Relaxed structures from a DFT study of N on O's site near the interface of amorphous Al2O3 on amorphous InGaZnO4

They can include metastable forms and reference structures, such as a clean host or a free molecule. Learned potentials proposed many of the starting structures, and made any amorphous part.

A periodic cell (Al52Ga20In20NO157Zn20, charge +4, net moment 1 μB), relaxed in HSE06:
270
Lattice="11 0 0 0 11 0 0 0 25.6374" pbc="T T T"
O 7.587 9.443 0.274
O 0.296 9.875 0.284
Ga 8.32 3.685 0.354
Zn 7.031 0.269 0.578
In 2.539 3.875 0.591
Zn 3.596 0.838 0.685
O 5.698 7.15 0.737
In 3.522 7.177 0.75
O 1.406 7.602 1.007
Ga 5.774 5.276 1.133
In 10.907 6.091 1.083
In 9.404 9.029 1.066
O 8.95 5.256 1.15
O 5.972 3.279 1.302
O 3.892 5.273 1.419
O 9.062 2.619 1.721
Zn 10.972 2.864 1.676
O 0.408 0.95 1.771
Zn 1.433 9.422 1.811
O 3.008 2.196 1.873
O 0.911 4.479 2.19
O 6.281 0.419 2.315
N 3.336 9.497 2.257
O 9.677 7.46 2.528
O 3.858 8.271 2.606
Ga 6.03 2.146 2.691
O 8.979 10.374 2.666
O 3.819 10.499 2.888
O 6.409 5.658 2.966
Zn 8.572 5.698 3.033
Ga 10.488 0.252 3.16
O 0.506 9.668 3.527
Zn 8.928 2.769 3.629
Ga 2.897 2.006 3.691
O 1.13 6.793 3.656
Ga 1.427 4.96 3.926
O 4.685 2.658 3.956
Zn 5.018 4.705 4.023
Ga 10.729 7.931 3.96
In 7.436 10.824 4.048
O 7.245 2.043 4.144
Zn 2.945 7.275 4.121
In 6.322 7.322 4.326
O 6.084 9.288 4.329
O 9.451 4.449 4.369
O 1.7 3.138 4.456
O 3.275 5.353 4.534
O 10.201 1.379 4.598
O 2.792 0.651 5.033
O 8.146 6.85 5.106
Zn 1.502 9.978 5.148
In 4.449 10.278 5.111
O 2.974 8.729 5.353
Ga 5.781 2.442 5.536
O 6.374 4.207 5.516
Zn 0.038 3.17 5.622
O 10.649 8.225 5.748
O 0.871 5.087 5.833
O 5.949 0.651 5.86
O 8.405 10.218 5.879
O 5.205 6.8 5.971
In 8.417 4.916 6.109
In 2.726 4.334 6.469
In 9.747 0.639 6.634
In 8.746 8.219 6.734
O 4.293 2.94 6.77
Zn 0.287 6.625 6.779
O 0.731 10.756 6.779
Zn 2.272 1.14 6.905
O 9.552 2.816 6.999
Zn 5.652 5.228 7.077
In 3.805 7.759 7.143
O 1.41 2.83 7.222
O 4.529 9.863 7.21
O 9.48 6.224 7.461
In 6.632 10.626 7.642
O 1.676 7.668 7.716
O 3.847 5.526 7.92
Ga 0.785 9.308 7.938
O 7.273 4.593 7.987
O 7.148 8.611 8.018
O 8.486 0.522 8.322
Ga 4.422 2.378 8.524
O 10.087 8.969 8.52
O 6.097 1.708 8.628
In 7.982 2.636 8.634
O 3.272 0.918 8.675
In 0.15 3.156 8.852
Ga 3.938 10.052 8.995
Zn 8.618 5.553 9.11
O 4.161 8.167 9.183
O 0.017 1.123 9.29
O 1.982 9.735 9.341
O 9.381 3.838 9.721
Ga 4.071 5.399 9.79
Zn 2.017 7.725 9.783
O 5.659 10.291 9.784
In 6.299 8.123 9.873
Zn 1.709 0.545 9.968
O 4.204 3.507 9.978
O 1.565 4.051 10.018
Ga 9.885 8.027 10.104
O 8.282 7.08 10.277
In 9.492 0.258 10.359
O 0.288 6.969 10.472
Zn 6.157 1.024 10.592
O 5.452 6.3 10.626
O 7.971 1.68 10.654
O 2.881 6.386 10.856
Ga 2.755 3.117 11.161
O 9.677 9.435 11.301
O 2.153 1.447 11.559
In 1.055 5.373 11.68
Ga 4.253 7.418 11.828
In 9.1 2.95 11.851
O 3.351 9.182 11.909
Zn 8.115 6.448 12.139
O 5.913 8.441 12.082
O 5.193 1.162 12.225
O 10.15 0.991 12.344
O 10.939 3.631 12.325
O 8.113 4.656 12.492
Zn 4.934 10.259 12.528
O 2.768 4.228 12.561
Ga 0.897 1.31 12.928
Ga 9.818 9.126 13.135
O 8.365 7.923 13.331
Ga 2.163 9.225 13.281
O 0.525 8.312 13.418
O 3.859 6.899 13.497
Ga 5.892 2.071 13.638
O 0.297 5.672 13.627
O 7.78 2.219 13.706
Zn 4.149 4.912 13.662
O 5.822 3.9 13.889
Ga 6.66 8.448 13.863
O 1.55 10.844 13.873
Al 0.003 4.001 14.144
Al 7.683 4.121 14.121
O 6.213 10.208 14.128
O 0.768 2.393 14.36
O 9.557 10.118 14.639
Al 0.548 7.006 14.671
In 9.264 1.211 14.932
O 9.362 3.72 14.906
O 3.055 9.125 14.943
O 7.471 5.64 15.08
O 5.323 1.52 15.346
Al 3.71 7.443 15.292
O 5.757 7.633 15.326
O 2 6.72 15.547
O 4.155 5.67 15.615
O 10.178 7.308 15.7
Al 1.995 10.434 15.655
Al 6.159 10.992 15.71
O 3.051 3.413 15.781
Al 5.863 5.744 15.942
O 0.648 4.269 15.991
Al 1.384 2.511 16.08
Al 2.436 5.056 16.125
Al 9.83 9.063 16.112
Al 8.6 6.567 16.174
O 7.793 0.386 16.265
O 2.266 1.017 16.287
Al 4.593 2.805 16.419
O 8.173 8.359 16.378
O 0.502 9.683 16.357
O 10.536 1.895 16.568
Al 9.817 3.595 16.744
O 5.822 4.095 16.778
O 5.51 9.806 16.831
Al 6.517 8.294 16.987
O 8.943 5.159 17.233
O 8.116 2.817 17.325
O 3.918 7.7 17.303
O 6.735 6.444 17.407
O 2.732 10.177 17.622
Al 7.312 4.316 17.691
Al 7.896 1.17 17.852
O 4.303 1.975 17.93
O 2.447 5.251 17.87
Al 4.18 9.329 17.881
Al 2.642 1.086 18.14
O 1.551 2.614 18.052
Al 0.991 9.613 18.076
Al 2.731 6.898 18.374
O 10.354 3.551 18.547
O 10.188 9.132 18.541
O 1.377 7.983 18.583
O 6.474 0.567 18.698
Al 10.899 1.804 18.654
Al 1.159 4.314 18.728
O 0.902 0.228 18.839
O 9.335 0.824 18.796
O 6.712 8.527 18.766
O 0.137 5.772 18.982
Al 7.216 6.817 19.2
Al 9.47 5.085 19.259
O 8.954 6.873 19.331
Al 10.703 7.475 19.292
O 7.472 4.778 19.383
Al 5.105 1.554 19.497
O 4.536 9.385 19.657
Al 9.477 10.309 19.679
Al 6.367 10.013 19.832
O 3.355 0.909 19.88
O 3.475 6.735 19.963
O 1.931 4.24 20.391
O 5.957 6.42 20.399
O 0.482 1.935 20.465
O 5.962 2.848 20.499
O 7.988 10.182 20.536
Al 0.974 0.223 20.743
Al 4.843 7.799 20.727
Al 6.153 4.658 20.841
O 5.561 0.398 20.927
O 2.075 9.802 20.892
O 9.759 4.743 20.981
O 0.085 7.53 21.024
Al 3.762 10.516 20.97
Al 2.959 5.502 21.114
O 10.444 10.397 21.104
Al 1.321 3.007 21.515
O 6.168 8.824 21.509
O 4.377 4.625 21.762
Al 0.04 5.824 21.817
Al 1.649 8.2 21.77
Al 6.59 1.713 21.853
O 3.61 8.247 21.992
O 1.8 6.317 22.166
Al 7.573 9.653 22.164
O 8.261 2.395 22.288
Al 8.874 4.251 22.436
O 7.174 4.892 22.357
O 0.985 0.486 22.59
O 2.687 2.457 22.584
O 0.438 3.985 22.653
O 3.868 10.938 22.805
Al 10.59 10.255 22.883
Al 4.127 3.378 23
O 9.035 9.099 23.018
O 7.002 0.149 23.051
O 9.77 5.955 23.11
O 5.605 2.42 23.19
O 0.739 8.875 23.274
Al 2.462 0.838 23.359
Al 4.184 8.024 23.599
Al 6.538 5.775 23.756
O 4.995 6.518 23.79
Al 9.238 7.476 23.761
Al 5.361 10.889 23.769
Al 8.734 1.745 23.872
O 10.004 0.535 24.246
O 7.561 7.159 24.247
O 9.357 3.541 24.269
Al 0.147 3.894 24.341
O 5.38 9.184 24.312
O 2.835 8.164 24.717
O 4.05 3.434 24.8
Al 1.011 8.389 24.965
O 2.193 0.498 25.054
Al 5.768 2.71 25.059
O 6.662 4.578 25.115
O 7.538 1.99 25.194
O 1.05 5.106 25.229
O 10.241 7.655 25.229
O 5.223 0.855 25.288
Al 6.533 8.208 25.253
O 0.638 2.557 25.398
Al 0.454 0.716 25.548

A periodic cell (Al52Ga20In20NO157Zn20, charge +3), relaxed in HSE06:
270
Lattice="11 0 0 0 11 0 0 0 25.6374" pbc="T T T"
O 7.581 9.454 0.274
O 0.245 9.896 0.269
Ga 8.316 3.719 0.352
Zn 6.988 0.266 0.601
In 2.591 3.81 0.622
O 5.686 7.165 0.722
Zn 3.641 0.474 0.815
In 3.516 7.269 0.811
O 1.388 7.653 1.02
Ga 5.754 5.296 1.125
In 10.947 6.1 1.098
In 9.395 9.028 1.074
O 8.989 5.276 1.162
O 5.951 3.284 1.288
O 3.876 5.319 1.425
O 9.071 2.638 1.692
Zn 10.979 2.886 1.68
O 0.397 0.968 1.78
O 3.117 2.11 1.844
Zn 1.393 9.493 1.822
N 3.246 9.925 2.138
O 0.949 4.479 2.198
O 6.11 0.371 2.307
O 3.818 8.623 2.444
O 9.68 7.492 2.556
O 8.917 10.437 2.623
Ga 5.918 2.119 2.652
O 6.411 5.685 2.952
Zn 8.588 5.734 3.04
Ga 10.44 0.275 3.146
O 3.232 10.659 3.329
Zn 8.874 2.794 3.589
O 1.156 6.834 3.625
O 0.441 9.699 3.558
Ga 2.93 1.872 3.679
Ga 1.524 4.998 3.898
O 4.676 2.684 3.972
Zn 5.012 4.714 3.984
Zn 2.946 7.473 3.961
Ga 10.749 7.954 3.992
In 7.377 10.811 4.021
O 7.216 2.006 4.055
O 6.034 9.272 4.322
O 1.812 3.149 4.439
O 9.449 4.438 4.358
In 6.324 7.305 4.375
O 3.322 5.481 4.504
O 10.2 1.42 4.579
Zn 1.657 10.168 5.002
O 8.168 6.842 5.1
In 4.444 10.311 5.156
O 2.879 0.803 5.315
O 2.978 8.728 5.402
Ga 5.814 2.45 5.501
Zn 0.065 3.171 5.546
O 6.43 4.205 5.463
O 0.893 5.072 5.771
O 10.646 8.175 5.789
O 8.397 10.197 5.845
O 5.994 0.669 5.864
In 8.422 4.896 6.103
O 5.296 6.787 6.064
In 2.748 4.291 6.398
In 9.741 0.629 6.581
In 8.749 8.199 6.736
O 0.704 10.735 6.72
O 4.421 3.055 6.815
Zn 0.288 6.561 6.769
O 9.562 2.807 6.99
Zn 2.171 1.12 7.068
Zn 5.623 5.13 7.072
In 3.799 7.713 7.126
O 1.403 2.867 7.227
O 4.597 9.848 7.234
O 9.479 6.181 7.471
In 6.651 10.614 7.636
O 1.666 7.608 7.716
Ga 0.777 9.252 7.822
O 3.803 5.52 7.909
O 7.263 4.544 7.989
O 7.19 8.62 8.051
O 8.512 0.506 8.302
Ga 4.447 2.375 8.528
O 10.098 8.952 8.504
In 7.993 2.608 8.617
O 3.294 0.922 8.726
O 6.108 1.665 8.651
In 0.14 3.167 8.839
Ga 3.946 10.029 8.987
Zn 8.589 5.526 9.107
O 4.152 8.142 9.173
O 0.047 1.134 9.305
O 1.976 9.72 9.261
O 9.373 3.82 9.73
Ga 4.045 5.398 9.767
Zn 1.996 7.715 9.754
O 5.64 10.255 9.841
In 6.285 8.101 9.863
Zn 1.714 0.49 9.993
O 4.204 3.505 9.979
O 1.556 4.037 10.031
Ga 9.88 8.009 10.076
In 9.514 0.238 10.329
O 8.277 7.06 10.274
O 0.277 6.957 10.48
Zn 6.168 1.001 10.594
O 7.987 1.646 10.65
O 5.433 6.285 10.622
O 2.863 6.383 10.852
Ga 2.755 3.1 11.153
O 9.678 9.419 11.282
O 2.157 1.428 11.568
In 1.054 5.359 11.675
In 9.102 2.932 11.838
Ga 4.237 7.402 11.819
O 3.341 9.174 11.903
Zn 8.124 6.435 12.132
O 5.904 8.414 12.09
O 5.197 1.154 12.226
O 10.935 3.614 12.332
O 10.154 0.969 12.35
O 8.117 4.642 12.489
Zn 4.949 10.243 12.486
O 2.767 4.208 12.561
Ga 0.898 1.3 12.93
Ga 9.819 9.118 13.112
O 8.368 7.913 13.325
Ga 2.167 9.22 13.284
O 0.526 8.306 13.418
O 3.848 6.888 13.495
Ga 5.892 2.061 13.639
O 0.299 5.659 13.624
O 7.781 2.21 13.705
Zn 4.148 4.901 13.654
O 5.823 3.891 13.894
Ga 6.657 8.436 13.856
O 1.55 10.835 13.884
Al 0.003 3.989 14.143
Al 7.686 4.109 14.117
O 6.218 10.198 14.122
O 0.766 2.381 14.366
O 9.559 10.108 14.619
Al 0.55 6.995 14.664
In 9.274 1.202 14.919
O 9.363 3.711 14.908
O 3.05 9.112 14.949
O 7.473 5.63 15.078
O 5.328 1.512 15.349
Al 3.709 7.432 15.289
O 5.759 7.622 15.324
O 1.998 6.708 15.547
O 4.156 5.66 15.614
O 10.177 7.297 15.69
Al 1.993 10.422 15.665
Al 6.166 10.981 15.704
O 3.053 3.403 15.785
Al 5.865 5.735 15.939
O 0.65 4.26 15.99
Al 1.383 2.503 16.085
Al 2.436 5.046 16.127
Al 9.829 9.053 16.081
Al 8.6 6.557 16.173
O 7.803 0.376 16.258
O 2.265 1.009 16.294
Al 4.596 2.795 16.422
O 8.177 8.353 16.375
O 0.491 9.678 16.366
O 10.536 1.888 16.569
Al 9.816 3.586 16.746
O 5.823 4.088 16.782
O 5.51 9.798 16.825
Al 6.52 8.288 16.983
O 8.944 5.151 17.23
O 8.116 2.808 17.325
O 3.921 7.691 17.302
O 6.741 6.438 17.402
O 2.729 10.164 17.619
Al 7.316 4.307 17.694
Al 7.901 1.159 17.849
O 4.304 1.967 17.933
O 2.449 5.244 17.872
Al 4.182 9.321 17.88
Al 2.64 1.079 18.146
O 1.553 2.612 18.054
Al 0.985 9.606 18.087
Al 2.735 6.891 18.376
O 10.353 3.546 18.548
O 1.378 7.972 18.578
O 10.201 9.13 18.576
O 6.478 0.557 18.691
Al 10.902 1.801 18.662
Al 1.161 4.309 18.737
O 0.908 0.229 18.841
O 9.339 0.821 18.798
O 6.717 8.522 18.76
O 0.137 5.766 18.983
Al 7.219 6.813 19.199
Al 9.471 5.079 19.268
O 8.956 6.867 19.331
Al 10.706 7.469 19.302
O 7.479 4.772 19.383
Al 5.111 1.544 19.5
O 4.537 9.377 19.653
Al 9.483 10.312 19.696
Al 6.369 10.004 19.835
O 3.354 0.901 19.881
O 3.479 6.731 19.965
O 1.93 4.238 20.399
O 5.96 6.414 20.393
O 0.491 1.941 20.466
O 5.972 2.84 20.497
O 7.99 10.182 20.537
Al 4.846 7.793 20.734
Al 0.984 0.229 20.752
Al 6.154 4.652 20.849
O 5.562 0.39 20.92
O 2.07 9.794 20.883
O 9.765 4.738 20.987
O 0.089 7.524 21.031
Al 3.76 10.506 20.976
Al 2.961 5.5 21.117
O 10.447 10.419 21.118
Al 1.326 3.004 21.533
O 6.178 8.818 21.495
O 4.383 4.618 21.744
Al 0.045 5.82 21.831
Al 1.647 8.205 21.781
Al 6.594 1.706 21.862
O 3.612 8.257 21.992
O 1.808 6.319 22.169
Al 7.575 9.652 22.168
O 8.262 2.397 22.298
Al 8.88 4.252 22.448
O 7.18 4.893 22.36
O 1.01 0.5 22.586
O 2.695 2.47 22.601
O 0.443 3.994 22.664
O 3.867 10.942 22.798
Al 10.596 10.281 22.898
O 6.991 0.143 23.039
Al 4.139 3.392 23.005
O 9.04 9.108 23.019
O 9.767 5.964 23.109
O 5.605 2.417 23.188
O 0.739 8.889 23.277
Al 2.476 0.848 23.389
Al 4.176 8.009 23.605
O 5.008 6.513 23.743
Al 6.553 5.783 23.761
Al 9.245 7.486 23.767
Al 5.355 10.889 23.769
Al 8.736 1.762 23.891
O 10.012 0.557 24.228
O 7.563 7.177 24.244
O 9.364 3.554 24.272
O 5.372 9.18 24.302
Al 0.165 3.902 24.36
O 2.824 8.157 24.713
O 4.082 3.486 24.79
Al 1.004 8.414 24.977
O 2.201 0.493 25.069
Al 5.743 2.679 25.074
O 6.693 4.612 25.136
O 7.528 1.994 25.2
O 10.244 7.656 25.231
O 5.207 0.845 25.278
O 1.078 5.096 25.252
Al 6.53 8.221 25.252
O 0.647 2.558 25.404
Al 0.474 0.726 25.559

A periodic cell (Al52Ga20In20O158Zn20), relaxed in r2SCAN:
270
Lattice="11 0 0 0 11 0 0 0 25.6374" pbc="T T T"
O 7.651 9.518 0.188
O 0.337 9.943 0.247
Ga 8.335 3.738 0.352
In 2.568 3.95 0.542
Zn 7.057 0.323 0.609
Zn 3.615 0.799 0.678
O 5.758 7.187 0.681
In 9.464 9.102 1.044
Ga 5.746 5.277 1.071
O 8.971 5.312 1.137
In 3.612 7.428 1.14
O 5.915 3.233 1.198
In 10.952 6.168 1.174
O 1.443 7.756 1.157
O 3.894 5.34 1.328
O 9.111 2.625 1.641
Zn 0.023 2.912 1.731
O 0.438 0.985 1.764
O 3.051 2.286 1.767
O 3.316 10.233 1.815
Zn 1.501 9.627 1.878
O 0.954 4.535 2.149
O 6.08 0.393 2.245
O 9.667 7.54 2.497
O 8.881 10.511 2.532
Ga 5.824 2.143 2.627
O 6.383 5.501 2.855
Zn 8.465 5.791 3.029
Ga 10.412 0.311 3.104
O 4.192 7.68 3.086
O 3.227 10.842 3.171
Zn 8.815 2.849 3.53
O 0.429 9.726 3.532
Ga 2.792 1.845 3.584
O 1.042 6.745 3.712
O 4.543 2.66 3.927
Zn 4.89 4.71 3.908
Ga 1.374 4.88 3.949
O 7.137 2.098 4
Ga 10.709 7.969 3.963
In 7.316 10.887 3.973
In 5.993 7.33 4.108
O 1.495 2.993 4.276
O 9.418 4.488 4.281
Zn 2.828 7.23 4.283
O 10.063 1.428 4.513
O 6.056 9.336 4.452
O 3.178 5.228 4.633
O 7.913 6.811 4.888
Zn 1.453 10.137 5.137
In 4.321 10.263 5.056
O 2.729 0.725 5.247
Ga 5.648 2.49 5.493
O 6.255 4.24 5.467
O 2.803 8.767 5.464
Zn 10.978 3.136 5.592
O 5.86 0.702 5.75
O 0.781 5.026 5.844
O 10.499 8.216 5.755
O 8.31 10.219 5.781
In 8.307 4.867 6.02
O 5.161 6.88 6.011
In 9.67 0.662 6.483
In 8.478 8.153 6.49
In 2.66 4.335 6.566
Zn 0.154 6.593 6.739
O 4.25 2.943 6.821
O 0.614 10.77 6.83
O 9.44 2.884 6.929
Zn 5.588 5.295 7.041
Zn 2.207 1.117 7.053
O 1.315 2.807 7.232
In 3.718 7.785 7.171
O 4.493 9.933 7.273
O 9.305 6.269 7.373
In 6.576 10.641 7.445
O 1.526 7.615 7.758
Ga 0.688 9.285 7.938
O 7.148 4.595 7.997
O 3.784 5.543 7.964
O 7.134 8.692 8.034
O 8.409 0.561 8.156
Ga 4.401 2.35 8.55
In 7.918 2.652 8.587
O 6.051 1.6 8.65
O 3.198 0.939 8.799
O 10.034 9.145 8.751
In 0.077 3.175 8.869
Zn 8.523 5.575 9.05
Ga 3.893 10.067 9.069
O 4.111 8.159 9.208
O 1.926 9.714 9.349
O 10.917 1.206 9.553
O 9.293 3.867 9.732
Ga 4.06 5.363 9.806
Zn 1.977 7.708 9.788
In 6.262 8.119 9.86
Zn 1.603 0.487 10.043
O 4.244 3.474 10.025
O 1.59 3.991 10.022
In 9.339 10.965 9.986
O 5.476 10.251 10.113
Ga 9.867 8.004 10.215
O 8.243 7.079 10.291
O 0.263 6.921 10.509
Zn 6.157 1.048 10.597
O 8.025 1.526 10.629
O 5.435 6.267 10.659
O 2.857 6.367 10.869
Ga 2.777 3.038 11.166
O 9.708 9.445 11.415
O 2.134 1.39 11.625
In 1.071 5.321 11.665
In 9.122 2.822 11.818
Ga 4.236 7.383 11.831
O 3.345 9.146 11.895
Zn 8.075 6.384 12.111
O 5.92 8.354 12.123
O 5.146 1.211 12.225
O 10.936 3.596 12.322
Zn 5.015 10.239 12.292
O 8.148 4.591 12.486
O 2.802 4.184 12.553
O 10.094 1.043 12.839
Ga 0.921 1.324 13.022
Ga 9.833 9.081 13.216
Ga 2.208 9.222 13.291
O 8.396 7.824 13.377
O 3.817 6.882 13.515
O 0.58 8.293 13.462
Ga 5.855 2.091 13.634
Zn 4.149 4.91 13.644
O 7.722 2.225 13.749
O 0.397 5.638 13.665
Ga 6.689 8.428 13.843
O 5.81 3.929 13.936
O 1.589 10.833 13.924
Al 0.045 3.978 14.125
Al 7.717 4.074 14.112
O 6.275 10.2 14.072
O 1.013 2.516 14.371
Al 0.621 6.989 14.692
In 9.304 1.124 14.842
O 9.578 9.989 14.763
O 9.423 3.707 14.905
O 3.125 9.122 14.964
O 7.516 5.589 15.098
Al 3.757 7.437 15.3
O 5.796 7.602 15.324
O 5.323 1.491 15.35
O 4.188 5.667 15.637
O 2.047 6.733 15.621
Al 2.059 10.426 15.655
Al 6.198 10.968 15.652
O 3.105 3.416 15.848
O 10.267 7.256 15.755
Al 5.898 5.702 15.931
Al 1.451 2.517 16.107
O 0.686 4.274 16.099
Al 8.68 6.521 16.131
O 7.819 0.377 16.236
Al 2.485 5.058 16.163
Al 9.908 8.999 16.241
O 2.32 1.003 16.316
Al 4.642 2.778 16.428
O 8.23 8.272 16.425
O 0.606 9.64 16.378
O 10.604 1.873 16.552
Al 9.868 3.572 16.728
O 5.858 4.06 16.791
O 5.571 9.786 16.805
Al 6.559 8.251 16.972
O 8.975 5.143 17.243
O 8.156 2.802 17.328
O 3.984 7.699 17.333
O 6.715 6.4 17.435
Al 7.349 4.304 17.692
O 2.821 10.176 17.675
Al 7.932 1.147 17.818
O 4.357 1.954 17.945
O 2.527 5.248 17.916
Al 4.272 9.324 17.9
O 1.606 2.6 18.079
Al 1.091 9.599 18.082
Al 2.7 1.076 18.154
Al 2.798 6.903 18.397
O 10.383 3.526 18.55
O 10.215 9.108 18.47
Al 10.936 1.787 18.63
O 1.425 7.969 18.601
O 6.525 0.534 18.689
Al 1.181 4.314 18.695
O 0.941 0.209 18.831
O 9.375 0.794 18.767
O 6.769 8.527 18.751
O 0.151 5.769 18.909
Al 7.247 6.813 19.193
Al 9.501 5.071 19.251
Al 10.746 7.454 19.286
O 7.526 4.761 19.389
O 8.987 6.872 19.362
Al 5.166 1.533 19.498
O 4.597 9.363 19.684
Al 9.526 10.286 19.658
Al 6.426 9.988 19.843
O 3.391 0.903 19.897
O 3.504 6.763 20.006
O 0.498 1.921 20.45
O 1.909 4.266 20.387
O 5.992 6.411 20.388
O 6.034 2.827 20.467
O 8.051 10.174 20.538
Al 1.029 0.21 20.721
Al 6.197 4.644 20.826
Al 4.891 7.782 20.805
O 5.614 0.379 20.914
O 2.126 9.774 20.86
O 9.827 4.735 20.971
O 0.164 7.502 21.014
Al 3.807 10.501 20.977
Al 2.989 5.489 21.107
O 10.513 10.347 21.074
Al 1.327 3.005 21.504
O 6.251 8.802 21.501
O 4.419 4.591 21.667
Al 6.647 1.692 21.845
Al 0.107 5.807 21.842
Al 1.721 8.195 21.796
O 3.656 8.268 22.063
O 1.868 6.305 22.198
Al 7.643 9.64 22.177
O 8.32 2.373 22.254
O 7.237 4.888 22.324
Al 8.921 4.233 22.419
O 1.048 0.486 22.535
O 2.735 2.47 22.509
O 0.481 3.99 22.667
O 3.91 10.951 22.782
Al 10.668 10.257 22.884
O 7.032 0.131 23.027
Al 4.174 3.39 22.95
O 9.121 9.099 23.011
O 5.662 2.452 23.134
O 9.825 5.967 23.104
Al 2.511 0.875 23.325
O 0.841 8.883 23.298
O 5.063 6.465 23.625
Al 6.618 5.783 23.733
Al 4.202 7.946 23.69
Al 9.32 7.483 23.787
Al 5.393 10.854 23.765
Al 8.783 1.769 23.871
O 10.059 0.563 24.191
O 9.363 3.575 24.22
O 7.624 7.183 24.222
O 5.424 9.153 24.28
Al 0.145 3.97 24.364
O 4.079 3.48 24.717
O 2.919 8.135 24.86
O 2.196 0.586 24.988
Al 5.769 2.694 25.027
Al 1.106 8.43 25.041
O 6.717 4.598 25.087
O 5.237 0.872 25.212
O 7.566 1.994 25.159
O 1.032 5.208 25.214
O 10.33 7.683 25.235
Al 6.611 8.247 25.245
O 0.617 2.618 25.392
Al 0.493 0.78 25.538
